{"formula": "Ge2Si", "sg": "Imm2", "case": "-1.5% uniaxial strain along [001]", "xc": "HSE06", "theoretical minimum direct band gap [eV]": 1.626}